DFT results

an extra Ag atom in amorphous In2O3 (charge +1, Fermi level at mid-gap, mean over cells' lowest sites) was studied in HSE06 on r2SCAN geometries (remark: not checked against measurements; a learned potential made the glass), where its E_sol vs. isolated Ag atom equals -2.07 eV.

an extra Rh atom in amorphous AlN (charge -1, Fermi level at mid-gap, mean over cells' lowest sites) was studied in DD-PBE0 on r2SCAN geometries (remark: not checked against measurements; a learned potential made the glass), where its E_sol vs. isolated Rh atom equals -3.08 eV.

Within optB86b-vdW on r2SCAN geometries, Ag on Zr's site in ZrB2 (P6/mmm) (rich limits set by the pure elements or spontaneous vacancies, ignoring other compounds) (remark: not checked against measurements; may not be converged with the cell's size) is found to have a heat of solution of bulk silver at the Zr-rich limit of 5.83 eV and a heat of solution of bulk silver at the B-rich limit of 2.68 eV.

A lanthanum substitutional on silicon in NbSi2 (P6222) (chemical-potential range limited by precipitation of the pure elements or by vacancies forming spontaneously, without other compounds as competing phases) was studied in PBEsol on r2SCAN geometries (remark: not checked against measurements), where its heat of solution of bulk lanthanum at the Nb-rich limit equals 3.40 eV and its heat of solution of bulk lanthanum at the Si-rich limit equals 4.39 eV.